Calculated properties

Q: What does HSE06 give for Li3Sc4Ni4Zn3Sb7 in Imm2?
A: The magnetic moment per atom is 0.00 μB/atom.

Task: estimate the r2SCAN result for Sc₂VB₅ in Cmcm.
Answer: magnetic moment per atom 0.00 μB/atom

Q: What does r2SCAN+U give for ilmenite-type lithium metaarsenate?
A: The magnetic moment per atom is 0.00 μB/atom.

Task: estimate the r2SCAN result for LiCaO in P4/nmm.
Answer: magnetic moment per atom 0.00 μB/atom

Task: estimate the r2SCAN result for Te3Se3 in R-3.
Answer: magnetic moment per atom 0.00 μB/atom

Task: estimate the HSEsol result for tin(II) telluride in P6₃mc.
Answer: magnetic moment per atom 0.00 μB/atom

Task: estimate the r2SCAN+rVV10 result for ScSbO₃ in R3̄.
Answer: magnetic moment per atom 0.00 μB/atom

Task: estimate the r2SCAN result for Mn2HF3 in P21/c.
Answer: magnetic moment per atom 0.00 μB/atom

Task: estimate the PBEsol result for CsCl-type VTc.
Answer: magnetic moment per atom 0.00 μB/atom

Q: What does rev-vdW-DF2 give for TlBiO₂ in P4mm?
A: The magnetic moment per atom is 0.00 μB/atom.

Task: estimate the r2SCAN result for Mg4NiGe in Cmce.
Answer: magnetic moment per atom 0.00 μB/atom

Q: What does r2SCAN give for MoReSi2 in P21?
A: The magnetic moment per atom is 0.00 μB/atom.

Q: What does r2SCAN+rVV10 give for SnBi3 in Im-3m?
A: The magnetic moment per atom is 0.00 μB/atom.

Q: What does HSE06 give for α-Zn3P2 in P42/nmc?
A: The magnetic moment per atom is 0.00 μB/atom.

Q: What does HSE06 give for MnGe₂O₅ in Pnma?
A: The magnetic moment per atom is 0.00 μB/atom.

Task: estimate the revTPSS result for LaIr₃B₂ in P6/mmm.
Answer: magnetic moment per atom 0.00 μB/atom

Task: estimate the r2SCAN result for Rb₈Au₂O in Cmmm.
Answer: magnetic moment per atom 0.00 μB/atom

Q: What does HSE06+D3 give for tin monosulfide in Pnma?
A: The magnetic moment per atom is 0.00 μB/atom.

Task: estimate the r2SCAN result for Cu₃AlS₄ in I4̄2m.
Answer: magnetic moment per atom 0.00 μB/atom

Q: What does HSE06 give for SnP2O7 in P21/c?
A: The magnetic moment per atom is 0.00 μB/atom.

Task: estimate the HSE06 result for gadolinium tungstate in P2₁3 (remark: the magnetic order is undecided).
Answer: magnetic moment per atom 0.00 μB/atom

Q: What does r2SCAN give for Zn₂PdV₂O₈ in P1̄?
A: The magnetic moment per atom is 0.00 μB/atom.

Q: What does r2SCAN give for ZrTi₂Mo in Fm3̄m?
A: The magnetic moment per atom is 0.65 μB/atom.

Q: What does HSE06 give for Ti₃Po₂O₁₀ in Pbcn?
A: The magnetic moment per atom is 0.00 μB/atom.